Simulation summary

Crystal & Symmetry & Functional & Formation energy [eV/atom] \\
\hline
ReW$_{4}$S$_{9}$Te & #8 & rVV10 & -0.68 \\